DFT results

Q: What does hybrid DFT (HSE06) give for a Zn_Al center (site 2 of 2) in ScAl2B3N6 (No. 8) (1 in 6)?
A: The substitution energy is 4.30 eV.